Relaxed structures from a DFT study of these cases:
- an N vacancy with added 2 H near the interface of Al2O3 on Al0.25Ga0.75N(0001)
- an N vacancy near the interface of Al2O3 on Al0.25Ga0.75N(0001)

They can include metastable forms and reference structures, such as a clean host or a free molecule. Learned potentials proposed many of the starting structures, and made any amorphous part.

A periodic cell (Al71Ga56H6N74O79, charge -1), relaxed in r2SCAN:
286
Lattice="11.4785 0 0 -0.4415 11.47 0 -0.3357 -0.4538 23.5157" pbc="T T T"
N 3.501 0.888 0.011
N 5.591 3.177 0.012
N 7.861 5.493 0.047
N 8.737 2.399 0.134
N 2.531 3.997 0.113
N 10.969 4.791 0.133
N 0.807 10.092 0.051
N 0.368 1.679 0.183
N 4.73 6.29 0.165
N 6.939 8.595 0.171
N 3.962 9.334 0.238
N 6.55 0.163 0.295
N 1.751 7.075 0.26
N 10.061 7.84 0.305
N 9.127 10.925 0.302
Al 5.189 1.454 0.719
Ga 2.191 2.176 0.728
Ga 7.363 3.717 0.683
Ga 4.332 4.467 0.748
Ga 10.491 2.994 0.757
Ga 1.242 5.253 0.823
Ga 9.585 6.002 0.816
Ga 6.551 6.763 0.768
Al 3.505 7.569 0.828
Ga 0.373 8.346 0.845
Al 5.68 9.832 0.849
Ga 2.577 10.62 0.755
Ga 10.967 11.337 0.802
Al 8.298 0.716 0.867
Ga 8.686 9.091 0.886
N 5.194 1.374 2.649
N 8.265 0.664 2.736
N 2.172 2.149 2.687
N 10.538 2.95 2.697
N 7.419 3.709 2.663
N 4.33 4.472 2.699
N 6.54 6.773 2.716
N 3.417 7.533 2.71
N 5.683 9.866 2.723
N 2.571 10.646 2.702
N 10.97 11.351 2.734
N 1.261 5.283 2.76
N 9.631 5.994 2.756
N 0.416 8.281 2.779
N 8.748 9.067 2.796
Al 6.529 0.155 3.32
Al 3.464 0.908 3.325
Ga 8.754 2.456 3.346
Ga 5.657 3.179 3.304
Ga 3.89 9.337 3.334
Ga 0.39 1.675 3.362
Ga 2.571 3.949 3.353
Ga 10.971 4.726 3.389
Ga 7.85 5.479 3.359
Ga 4.769 6.258 3.353
Al 1.707 7.022 3.381
Ga 10.093 7.785 3.387
Ga 6.975 8.552 3.396
Ga 0.83 10.091 3.392
Ga 9.187 10.866 3.384
N 6.568 0.122 5.2
N 3.438 0.855 5.221
N 5.674 3.188 5.242
N 0.345 1.684 5.307
N 8.814 2.446 5.289
N 2.571 3.929 5.293
N 10.958 4.672 5.338
N 7.84 5.502 5.303
N 4.818 6.27 5.303
N 1.695 6.994 5.273
N 10.069 7.795 5.329
N 7.023 8.507 5.336
N 3.87 9.34 5.268
N 0.859 10.084 5.323
N 9.211 10.789 5.321
Ga 8.33 0.641 5.896
Ga 5.221 1.386 5.855
Al 10.535 2.92 5.947
Ga 7.436 3.688 5.921
Ga 4.344 4.456 5.906
Ga 9.632 5.984 5.934
Al 6.555 6.754 5.912
Ga 3.458 7.544 5.929
Al 8.764 9.04 5.925
Ga 5.661 9.814 5.895
Al 2.591 10.593 5.914
Ga 2.144 2.133 5.978
Ga 1.259 5.208 5.97
Ga 0.384 8.289 5.951
Ga -0.492 11.345 5.958
N 5.275 1.378 7.75
N 8.375 0.659 7.829
N 10.527 2.866 7.846
N 4.291 4.419 7.841
N 6.559 6.728 7.793
N 8.784 9.035 7.814
N 5.62 9.786 7.826
N 2.615 10.527 7.779
N -0.01 -0.111 7.9
N 2.108 2.141 7.93
N 7.465 3.642 7.866
N 1.289 5.163 7.941
N 9.642 5.959 7.875
N 3.466 7.565 7.875
N 0.386 8.265 7.895
Ga 6.595 0.109 8.417
Ga 5.647 3.134 8.448
Ga 4.776 6.226 8.427
Ga 6.991 8.538 8.432
Al 0.361 1.636 8.541
Al 8.781 2.396 8.459
Al 2.596 3.867 8.522
Ga 10.942 4.667 8.515
Ga 7.861 5.45 8.487
Ga 1.716 6.994 8.529
Ga 10.095 7.743 8.51
Al 3.884 9.334 8.491
Ga 0.885 10.061 8.537
Ga 9.248 10.825 8.48
Ga 3.555 0.811 8.639
N 6.678 0.018 10.317
N 8.762 2.422 10.349
N 4.76 6.192 10.339
N 5.56 3.1 10.387
N 2.635 3.848 10.437
N 7.817 5.425 10.446
N 6.974 8.556 10.364
N 3.875 9.389 10.395
N 9.282 10.787 10.418
N 0.196 1.642 10.453
N 10.895 4.654 10.494
N 1.715 6.963 10.505
N 10.101 7.7 10.463
N 0.938 10.029 10.503
Ga 5.085 1.103 10.864
Ga 7.334 3.586 10.92
Ga 1.269 5.113 10.912
Al 5.657 9.819 10.937
Ga 8.356 0.594 11.02
Al 10.437 2.898 11.035
Al 4.367 4.44 10.982
Ga 6.498 6.751 10.967
Ga 3.514 7.556 11.015
Ga 8.769 9.038 10.968
Ga 2.118 1.876 11.058
Ga 0.394 8.244 11.127
Ga -0.446 11.25 11.132
Ga 9.551 5.949 11.162
Al 2.613 10.818 11.172
H 8.448 0.651 12.563
H 4.298 1.583 12.746
O 4.774 4.789 12.713
O 6.605 7.217 12.745
O 5.449 9.756 12.694
O 7.21 3.285 12.793
O 1.122 5.064 12.777
O 3.85 7.358 12.832
O 9.052 8.933 12.815
O 10.312 3.058 12.899
O 9.055 6.082 13.044
O -0.222 10.702 12.973
O 2.602 10.714 13.046
O 1.504 2.465 13.099
O 0.209 7.914 13.073
H 0.938 1.726 13.442
O 4.217 2.348 13.395
Al 8.146 7.618 13.531
Al 8.683 2.877 13.722
Al 5.579 3.487 13.673
Al 5.303 8.168 13.676
Al 4.288 10.665 13.685
Al 0.325 3.777 13.752
Al 0.82 6.454 13.822
Al 3.942 5.888 13.934
Al 10.548 9.227 13.905
Al 1.172 11.129 14.197
Al 2.814 2.61 14.539
O 8.561 1.342 14.651
O -0.344 5.267 14.72
O 2.322 6.297 14.737
O 6.976 8.521 14.736
O 5.423 0.432 14.755
Al 9.286 5.708 14.832
O 4.311 9.302 14.835
O 0.323 0.894 14.878
O 3.946 4.147 14.95
O 5.084 6.755 14.972
O 9.631 7.587 15.019
O 8.927 3.96 15.057
O 9.422 10.229 15.078
Al 10.076 0.488 15.197
O 2.834 0.887 15.214
O 6.471 3.011 15.179
O 0.706 9.717 15.186
O 1.25 3.299 15.348
Al 6.907 1.13 15.413
O 7.514 5.884 15.569
Al 7.95 9.574 15.8
Al 6.485 7.262 16.024
Al 7.429 4.182 16.216
Al 4.386 0.809 16.291
O 7.175 11.027 16.355
Al 0.596 1.928 16.481
Al -0.184 4.957 16.52
Al 2.327 6.482 16.483
Al 4.041 9.09 16.515
O 10.333 1.299 16.726
Al 4.355 4.112 16.666
O 2.512 8.212 16.765
Al 0.968 9.187 16.82
O 9.7 5.758 16.854
Al 9.62 7.561 16.919
O 6.049 1.34 17.023
O 3.802 2.458 17.046
O 0.696 6.34 16.973
O 7.965 8.241 16.987
O 5.294 7.997 17.236
O 5.936 4.57 17.337
O 10.776 8.859 17.334
O 3.906 10.711 17.266
O -0.167 3.44 17.412
O 3.233 5.293 17.412
O 8.479 3.744 17.663
Al 7.105 0.306 17.887
Al 9.58 2.4 17.872
O 1.504 1.364 17.964
O 1.56 9.866 18.406
O 8.462 1.12 18.566
Al 9.051 5.292 18.583
Al 3.273 2.302 18.752
O 9.701 7.176 18.888
Al 5.052 7.628 18.954
Al 10.257 9.253 19.015
Al 1.511 -0.022 19.112
O 5.872 10.732 19.068
O 2.093 3.636 19.181
Al 5.883 4.603 19.169
O 8.662 10.073 19.212
Al 4.048 10.617 19.181
O -0.645 10.978 19.199
Al 0.274 3.393 19.279
Al 2.904 5.28 19.292
O 3.733 8.775 19.281
O 3.39 0.596 19.428
O 10.527 2.117 19.393
O 10.689 4.894 19.357
O 4.639 5.978 19.41
O 1.681 6.613 19.41
Al 9.814 0.433 19.523
O 4.768 3.221 19.524
Al 1.942 8.416 19.544
O 7.55 5.152 19.614
Al -0.185 6.612 19.676
Al 7.085 9.641 19.709
O 6.5 8.038 19.794
O 0.116 8.465 19.963
O 1.578 -0.298 21.022
O 6.725 2.028 21.186
O 0.531 3.537 21.181
O 3.022 5.05 21.188
O 3.969 10.579 21.171
O 9.288 0.56 21.256
O 3.399 2.223 21.435
Al 5.221 2.849 21.431
O 5.801 4.684 21.38
O 10.792 6.264 21.424
O 2.048 8.634 21.354
O 8.962 3.78 21.459
Al 7.609 5.063 21.537
O 7.215 9.713 21.482
Al 3.176 0.407 21.565
O 8.016 6.865 21.601
O 4.827 7.597 21.593
O 10.005 9.211 21.594
Al 0.473 9.55 21.632
Al 6.628 8.018 21.748
Al 8.337 2.058 21.763
Al 2.223 3.56 21.755
Al 10.607 4.459 21.767
Al 4.471 5.84 21.807
Al 3.677 8.962 21.892
Al 9.631 7.466 21.999
Al 8.741 10.42 22
H 0.03 1.201 22.678
H 6.245 -0.313 22.786
H 1.38 6.632 22.755

A periodic cell (Al71Ga56H6N74O79, charge -1), relaxed in r2SCAN:
286
Lattice="11.4785 0 0 -0.4415 11.47 0 -0.3357 -0.4538 23.5157" pbc="T T T"
N 3.489 0.884 0.006
N 5.578 3.175 0.021
N 0.794 10.089 0.048
N 8.72 2.397 0.143
N 2.526 3.994 0.119
N 10.948 4.797 0.112
N 7.841 5.494 0.056
N 0.353 1.679 0.18
N 4.713 6.287 0.177
N 6.919 8.59 0.171
N 3.947 9.329 0.239
N 6.534 0.161 0.297
N 1.736 7.074 0.26
N 10.037 7.842 0.32
N 9.105 10.918 0.316
Al 5.174 1.452 0.72
Ga 2.177 2.173 0.722
Ga 10.475 3.002 0.745
Ga 7.347 3.716 0.689
Ga 4.321 4.463 0.759
Ga 1.22 5.249 0.808
Ga 9.568 5.997 0.812
Ga 6.534 6.76 0.775
Al 3.488 7.566 0.828
Ga 0.356 8.343 0.841
Al 5.665 9.832 0.849
Ga 2.562 10.617 0.751
Ga 10.949 11.336 0.795
Al 8.279 0.716 0.874
Ga 8.662 9.087 0.895
N 8.239 0.667 2.743
N 5.173 1.374 2.652
N 2.155 2.148 2.683
N 10.517 2.952 2.69
N 7.394 3.707 2.673
N 4.316 4.469 2.71
N 1.242 5.28 2.749
N 6.519 6.776 2.724
N 3.399 7.533 2.71
N 5.664 9.872 2.725
N 2.551 10.645 2.7
N 10.946 11.353 2.728
N 9.608 5.989 2.755
N 0.395 8.277 2.775
N 8.721 9.069 2.802
Al 6.503 0.161 3.331
Al 3.445 0.909 3.325
Ga 0.37 1.678 3.347
Ga 8.736 2.458 3.347
Ga 5.635 3.171 3.32
Ga 2.552 3.95 3.348
Ga 3.874 9.336 3.328
Ga 10.954 4.725 3.38
Ga 7.827 5.479 3.358
Ga 4.748 6.257 3.356
Al 1.689 7.018 3.369
Ga 10.066 7.782 3.372
Ga 6.948 8.556 3.401
Ga 0.805 10.09 3.375
Ga 9.162 10.87 3.379
N 6.534 0.136 5.217
N 3.414 0.853 5.222
N 0.324 1.69 5.29
N 8.793 2.449 5.294
N 5.646 3.176 5.264
N 2.555 3.932 5.29
N 10.94 4.673 5.331
N 7.81 5.502 5.304
N 4.794 6.27 5.307
N 1.678 6.99 5.26
N 10.031 7.793 5.313
N 6.991 8.517 5.343
N 3.854 9.341 5.261
N 0.821 10.081 5.305
N 9.178 10.796 5.318
Ga -0.083 -0.113 5.929
Ga 8.298 0.646 5.904
Ga 5.181 1.38 5.904
Al 10.519 2.922 5.94
Ga 7.411 3.687 5.922
Ga 4.323 4.457 5.913
Ga 9.607 5.979 5.915
Al 6.528 6.761 5.91
Ga 3.437 7.551 5.925
Ga 0.35 8.273 5.907
Al 8.735 9.045 5.915
Ga 5.635 9.831 5.91
Al 2.559 10.583 5.885
Ga 2.121 2.137 5.969
Ga 1.242 5.206 5.963
N 2.557 10.485 7.734
N 8.34 0.668 7.842
N 5.2 1.369 7.819
N 10.518 2.868 7.839
N 6.532 6.747 7.792
N 0.335 8.23 7.844
N 8.755 9.046 7.807
N 5.595 9.823 7.848
N -0.043 -0.091 7.874
N 2.082 2.156 7.912
N 7.439 3.642 7.869
N 4.279 4.427 7.854
N 1.278 5.165 7.937
N 9.615 5.949 7.854
N 3.447 7.577 7.873
Al 8.775 2.407 8.447
Ga 4.752 6.241 8.432
Ga 6.959 8.561 8.43
Ga 0.812 10.032 8.409
Ga 6.56 0.144 8.482
Al 0.362 1.646 8.538
Ga 5.623 3.133 8.461
Al 2.586 3.865 8.524
Ga 10.928 4.672 8.502
Ga 7.833 5.461 8.465
Ga 1.694 7.003 8.502
Ga 10.049 7.731 8.479
Al 3.852 9.356 8.488
Ga 9.224 10.836 8.468
Ga 3.433 0.767 8.675
N 8.801 2.45 10.331
N 4.738 6.232 10.345
N 6.721 0.1 10.4
N 5.604 3.157 10.411
N 2.65 3.862 10.443
N 7.794 5.463 10.418
N 10.013 7.671 10.434
N 6.946 8.607 10.361
N 3.85 9.459 10.391
N 0.715 9.874 10.375
N 9.322 10.796 10.407
N 0.233 1.659 10.466
N 10.897 4.675 10.48
N 1.698 6.991 10.478
H 1.711 9.811 10.604
Ga 7.396 3.635 10.89
Ga 1.28 5.136 10.888
Ga 8.434 0.625 11.024
Al 10.467 2.92 11.033
Al 4.377 4.478 11.004
Ga 6.48 6.792 10.96
Ga 3.494 7.615 11.019
Ga 8.743 9.063 10.953
Al 5.643 9.885 10.955
Ga 0.023 -0.186 11.138
Ga 5.245 1.332 11.099
Ga 0.269 8.119 11.109
Al 3.427 -0.159 11.19
Ga 2.079 1.982 11.222
Ga 9.514 5.936 11.156
H 8.605 0.704 12.56
O 4.825 4.823 12.724
O 1.157 5.146 12.734
O 6.603 7.257 12.736
O 5.461 9.774 12.713
O 7.356 3.362 12.76
O 3.832 7.366 12.83
O 9.058 8.975 12.8
O 10.391 3.071 12.882
O 9.022 6.115 13.017
O -0.149 10.739 12.961
O 2.699 10.749 12.977
O 4.647 2.229 13.097
O 0.209 7.964 13.058
O 1.663 2.584 13.208
Al 8.147 7.653 13.527
Al 5.727 3.495 13.59
Al 8.782 2.911 13.719
Al 0.419 3.816 13.72
Al 5.291 8.164 13.676
Al 4.324 10.664 13.735
Al 0.835 6.5 13.808
Al 3.935 5.877 13.923
Al 10.556 9.271 13.873
Al 3.21 2.419 14.08
Al 1.301 11.115 14.11
H 0.55 1.553 14.172
O 8.586 1.374 14.64
O -0.367 5.416 14.621
O 2.331 6.279 14.743
O 6.969 8.534 14.748
O 5.483 0.387 14.813
Al 9.304 5.739 14.805
O 4.282 9.277 14.843
O 0.319 0.918 14.891
O 3.904 3.993 14.885
O 5.086 6.733 14.957
O 9.589 7.627 15.005
O 2.94 0.902 15.074
O 6.532 3.016 15.149
O 8.991 3.98 15.065
O 9.465 10.241 15.074
O 0.781 9.794 15.188
Al 9.999 0.491 15.273
Al 6.937 1.167 15.419
O 0.74 3.423 15.463
O 7.52 5.88 15.552
Al 7.991 9.548 15.81
Al 6.485 7.247 16.016
Al 7.457 4.185 16.21
Al 4.414 0.8 16.312
Al -0.169 4.797 16.391
O 7.291 11.053 16.363
Al 2.287 6.418 16.498
Al 4.016 9.053 16.526
Al 0.527 2.029 16.611
Al 4.322 4.026 16.609
O 10.33 1.302 16.77
O 9.714 5.721 16.842
O 2.481 8.162 16.776
Al 0.988 9.21 16.814
Al 9.641 7.516 16.912
O 6.094 1.335 17.031
O 0.681 6.177 16.989
O 7.983 8.221 16.998
O 3.819 2.389 17.1
O 5.291 7.978 17.228
O 5.911 4.526 17.287
O 10.802 8.83 17.305
O 3.897 10.691 17.26
O 3.232 5.224 17.387
O -0.255 3.443 17.605
O 8.464 3.72 17.678
Al 7.142 0.294 17.892
O 1.49 1.336 17.952
Al 9.585 2.403 17.965
O 1.569 9.862 18.406
O 8.472 1.109 18.618
Al 9.059 5.277 18.577
Al 3.307 2.296 18.803
O 9.72 7.162 18.874
Al 5.049 7.607 18.947
Al 10.258 9.227 18.988
O 5.877 10.71 19.047
Al 1.504 -0.032 19.113
Al 5.879 4.59 19.112
O 2.087 3.604 19.216
O 8.663 10.046 19.213
Al 4.05 10.601 19.18
O -0.649 10.95 19.183
Al 2.9 5.254 19.278
O 3.731 8.758 19.267
O 3.388 0.579 19.439
Al 0.251 3.387 19.373
O 4.633 5.955 19.377
O 1.678 6.597 19.404
O 10.532 2.07 19.493
O 4.785 3.214 19.54
O 10.62 4.872 19.518
Al 1.939 8.401 19.537
Al 9.817 0.397 19.564
O 7.53 5.151 19.595
Al -0.186 6.604 19.695
Al 7.083 9.618 19.706
O 6.492 8.018 19.793
O 0.114 8.461 19.956
O 1.569 -0.304 21.019
O 6.71 2.003 21.201
O 0.531 3.538 21.228
O 3.021 5.045 21.186
O 3.968 10.562 21.167
O 9.267 0.533 21.284
O 2.042 8.627 21.348
O 3.398 2.216 21.43
Al 5.223 2.852 21.439
O 5.791 4.683 21.404
O 8.928 3.774 21.472
Al 7.588 5.057 21.532
O 10.819 6.311 21.463
O 7.202 9.694 21.48
Al 3.173 0.397 21.558
O 8.013 6.856 21.601
O 4.814 7.582 21.589
O 9.997 9.209 21.604
Al 0.462 9.541 21.625
Al 10.58 4.487 21.724
Al 6.615 8.002 21.748
Al 8.323 2.047 21.771
Al 2.227 3.558 21.763
Al 4.462 5.829 21.823
Al 3.668 8.95 21.894
Al 9.62 7.472 22.015
Al 8.72 10.4 22.018
H 0.015 1.204 22.674
H 6.229 -0.31 22.787
H 1.359 6.635 22.755

A periodic cell (Al71Ga56H6N74O79, charge -1), relaxed in r2SCAN:
286
Lattice="11.4785 0 0 -0.4415 11.47 0 -0.3357 -0.4538 23.5157" pbc="T T T"
N 3.487 0.889 0.006
N 5.576 3.181 0.026
N 0.795 10.095 0.048
N 8.719 2.4 0.14
N 2.525 4.002 0.117
N 10.947 4.799 0.1
N 7.841 5.497 0.056
N 0.352 1.685 0.18
N 4.712 6.294 0.177
N 6.917 8.596 0.175
N 3.945 9.335 0.241
N 6.531 0.167 0.3
N 1.733 7.082 0.26
N 10.038 7.847 0.318
N 9.107 10.924 0.319
Al 5.17 1.46 0.718
Ga 2.177 2.181 0.718
Ga 10.472 3.009 0.736
Ga 7.346 3.72 0.68
Ga 2.56 10.626 0.75
Ga 4.319 4.47 0.755
Ga 1.216 5.255 0.798
Ga 9.569 6 0.8
Ga 6.534 6.765 0.77
Al 3.486 7.574 0.826
Ga 0.354 8.353 0.838
Al 5.661 9.839 0.849
Ga 10.95 11.343 0.794
Al 8.276 0.722 0.871
Ga 8.662 9.093 0.89
N 8.231 0.678 2.744
N 5.164 1.385 2.654
N 2.148 2.163 2.684
N 10.511 2.963 2.686
N 7.39 3.718 2.671
N 4.311 4.485 2.711
N 1.235 5.295 2.746
N 9.603 6.001 2.748
N 6.515 6.79 2.722
N 3.393 7.552 2.709
N 5.655 9.886 2.729
N 2.544 10.661 2.704
N 10.941 11.366 2.731
N 0.388 8.295 2.775
N 8.715 9.082 2.8
Al 6.494 0.175 3.331
Al 3.436 0.924 3.328
Ga 0.363 1.693 3.343
Ga 8.73 2.47 3.343
Ga 5.631 3.183 3.311
Ga 2.546 3.966 3.34
Ga 7.821 5.491 3.349
Ga 4.743 6.277 3.346
Ga 3.863 9.356 3.333
Ga 10.945 4.737 3.369
Al 1.682 7.036 3.359
Ga 10.059 7.794 3.364
Ga 6.941 8.572 3.396
Ga 0.8 10.107 3.38
Ga 9.155 10.883 3.375
N 6.516 0.158 5.222
N 3.397 0.878 5.231
N 0.313 1.709 5.291
N 8.784 2.465 5.295
N 5.638 3.192 5.258
N 2.546 3.96 5.288
N 10.927 4.689 5.324
N 7.799 5.52 5.298
N 4.787 6.304 5.299
N 1.669 7.019 5.251
N 10.018 7.81 5.307
N 6.978 8.542 5.341
N 3.836 9.372 5.273
N 0.811 10.105 5.316
N 9.164 10.816 5.319
Ga 11.379 -0.091 5.93
Ga 8.281 0.664 5.902
Ga 5.163 1.403 5.91
Al 10.508 2.938 5.939
Ga 7.401 3.705 5.916
Ga 4.328 4.488 5.883
Ga 1.223 5.24 5.935
Ga 9.594 5.997 5.907
Al 6.523 6.786 5.9
Ga 3.425 7.578 5.919
Ga 0.334 8.295 5.899
Al 8.724 9.063 5.908
Ga 5.62 9.854 5.914
Al 2.544 10.615 5.909
Ga 2.104 2.165 5.963
N 8.31 0.686 7.843
N 5.166 1.397 7.83
N 10.507 2.882 7.845
N 4.293 4.476 7.82
N 9.6 5.963 7.846
N 6.531 6.777 7.783
N 0.313 8.255 7.835
N 8.741 9.062 7.8
N 2.533 10.542 7.776
N -0.07 -0.065 7.88
N 2.056 2.223 7.918
N 7.425 3.66 7.866
N 1.254 5.218 7.908
N 3.431 7.618 7.874
N 5.573 9.849 7.857
Al 8.757 2.423 8.443
Al 2.585 3.956 8.415
Ga 4.753 6.289 8.412
Ga 6.946 8.589 8.425
Ga 0.778 10.053 8.412
Ga 6.527 0.175 8.491
Al 0.351 1.664 8.549
Ga 5.609 3.158 8.462
Ga 10.914 4.69 8.488
Ga 7.821 5.477 8.46
Ga 1.677 7.045 8.495
Ga 10.031 7.745 8.476
Al 3.83 9.395 8.498
Ga 9.191 10.851 8.461
Ga 3.39 0.851 8.721
N 8.787 2.455 10.324
N 2.732 4.129 10.331
N 4.759 6.31 10.327
N 6.649 0.136 10.411
N 5.581 3.175 10.413
N 7.777 5.465 10.413
N 9.985 7.659 10.428
N 6.926 8.631 10.358
N 3.832 9.486 10.418
N 0.6 9.851 10.363
N 9.216 10.787 10.4
N 0.192 1.624 10.491
N 10.891 4.673 10.467
N 1.69 7.026 10.474
H 2.587 3.185 10.682
H 1.571 9.904 10.656
Ga 7.386 3.634 10.902
Ga 1.23 5.207 10.898
Ga 8.367 0.648 11.03
Al 10.449 2.922 11.041
Al 4.475 4.587 10.993
Ga 6.498 6.827 10.96
Ga 3.483 7.635 11.042
Ga 8.713 9.041 10.976
Al 5.648 9.904 10.981
Ga 0.233 8.104 11.131
Ga 5.161 1.351 11.168
Ga 9.496 5.929 11.166
Ga -0.572 11.178 11.176
Al 3.063 11.111 11.345
Ga 1.804 1.399 11.536
H 8.55 0.716 12.561
O 4.873 4.839 12.718
O 1.163 5.086 12.726
O 6.626 7.258 12.736
O 5.446 9.769 12.733
O 7.383 3.348 12.763
O 3.859 7.366 12.835
O 9.065 8.936 12.806
O 10.41 3.027 12.872
O 4.686 2.235 13.043
O 9.03 6.079 13.019
O 0.205 7.894 13.048
O -0.23 10.692 12.982
O 1.808 2.603 13.067
O 2.674 10.647 13.102
Al 5.757 3.494 13.608
Al 8.168 7.618 13.555
Al 8.803 2.85 13.737
Al 0.468 3.687 13.706
Al 5.325 8.155 13.703
Al 0.838 6.434 13.813
Al 4.32 10.632 13.814
Al 3.966 5.874 13.922
Al 10.565 9.203 13.938
Al 3.263 2.4 14.08
Al 1.188 11.171 14.205
O 8.646 1.305 14.643
O -0.352 5.351 14.614
O 2.357 6.239 14.725
O 5.523 0.383 14.816
Al 9.334 5.691 14.811
O 6.989 8.506 14.759
O 3.991 3.962 14.865
O 4.343 9.243 14.895
O 0.404 0.807 15.025
O 5.114 6.707 14.963
O 9.626 7.591 14.996
O 3.016 0.918 15.085
O 6.581 2.978 15.14
O 9.014 3.936 15.069
O 9.452 10.195 15.102
O 0.751 9.684 15.151
Al 10.139 0.45 15.257
Al 6.998 1.117 15.433
O 0.846 3.388 15.436
O 7.544 5.851 15.534
Al 7.985 9.536 15.837
Al 6.512 7.217 16.032
Al 7.486 4.155 16.208
Al 4.459 0.81 16.322
Al -0.116 4.751 16.368
O 7.248 11.008 16.401
Al 0.559 1.927 16.522
Al 2.314 6.406 16.481
Al 4.35 4.017 16.61
Al 4.041 9.043 16.571
O 10.31 1.283 16.779
O 9.741 5.691 16.83
O 2.503 8.147 16.776
Al 0.988 9.169 16.797
Al 9.659 7.482 16.909
O 6.125 1.347 17.036
O 0.705 6.161 16.951
O 7.997 8.177 16.995
O 3.848 2.391 17.105
O 5.313 7.95 17.245
O 5.936 4.52 17.279
O 10.808 8.8 17.31
O 3.924 10.695 17.276
O 3.258 5.216 17.375
O -0.228 3.412 17.568
O 8.476 3.708 17.685
Al 7.147 0.297 17.916
Al 9.609 2.392 17.948
O 1.523 1.345 17.968
O 1.569 9.849 18.387
O 8.475 1.112 18.639
Al 9.077 5.257 18.569
Al 3.28 2.279 18.78
O 9.729 7.129 18.869
Al 5.061 7.598 18.963
Al 10.268 9.224 18.98
Al 1.513 -0.043 19.103
Al 5.89 4.577 19.104
O 5.886 10.715 19.076
O 2.098 3.61 19.211
O 8.673 10.034 19.213
Al 4.065 10.602 19.194
O -0.64 10.943 19.177
Al 0.272 3.365 19.338
Al 2.912 5.249 19.271
O 3.74 8.757 19.262
O 4.644 5.946 19.382
O 1.684 6.592 19.39
O 3.398 0.571 19.454
O 10.546 2.065 19.487
O 4.785 3.21 19.538
O 10.641 4.851 19.512
Al 1.942 8.396 19.528
Al 9.831 0.399 19.558
O 7.539 5.144 19.594
Al -0.179 6.59 19.69
Al 7.094 9.619 19.716
O 6.501 8.02 19.807
O 0.115 8.453 19.954
O 1.574 -0.314 21.015
O 6.706 1.994 21.208
O 0.54 3.521 21.218
O 3.023 5.047 21.186
O 3.973 10.557 21.177
O 9.28 0.532 21.284
O 2.045 8.619 21.343
O 3.401 2.216 21.437
Al 5.219 2.852 21.422
O 5.795 4.68 21.41
Al 3.175 0.397 21.548
O 8.928 3.769 21.468
Al 7.592 5.055 21.523
O 10.82 6.302 21.457
O 7.214 9.694 21.49
O 8.015 6.855 21.605
O 4.816 7.581 21.591
O 10.006 9.207 21.609
Al 0.465 9.537 21.619
Al 10.588 4.473 21.698
Al 8.324 2.042 21.762
Al 2.229 3.557 21.757
Al 4.465 5.826 21.819
Al 6.62 8.004 21.751
Al 3.668 8.947 21.895
Al 9.626 7.469 22.009
Al 8.731 10.402 22.019
H 0.015 1.21 22.674
H 6.225 -0.303 22.79
H 1.358 6.644 22.755
